Compound & Symmetry & Theory & Remark & Result \\
\hline
AgBiCr2O8 & P-3m1, no. 164 & r2SCAN & - & hole effective mass in the ab plane 29 mₑ; m_h* (∥ c) 7.0 mₑ \\
K2NdHoTe4 & P2/m & r2SCAN+rVV10 & 4f levels left out & hull distance 4 meV atom⁻¹; crystal density 5.22 g/cm3; SOC-corrected formation energy -1.643 eV atom⁻¹ \\